Computed values

| formula | space group | method | mean atomic volume [Å^3/atom] |
|---|---|---|---|
| Ba₃Lu₂Bi₂O₁₁ | R-3m, rhombohedral | r²SCANh | 18.9 |
| Ti₂AsF | Cmcm, orthorhombic | r²SCAN+rVV10 | 15.1 |
| K4Ti2ZnAs4 | P-42m | r²SCAN | 27.1 |
| Ni₃Si₄O₁₀(O₂)₂ | P-1, triclinic | r²SCAN+U | 11.0 |
| Mo₂Sb₂Te | P-4c2, tetragonal | r²SCAN+rVV10 | 20.8 |
| filled β-Mn-type Mo₃Re₂C | - | r²SCAN | 13.7 |
| Mg₃ScN₃ | Pnma, orthorhombic | r²SCAN | 12.5 |
| Ba₂Ge | Pnma, orthorhombic | r²SCAN | 39.5 |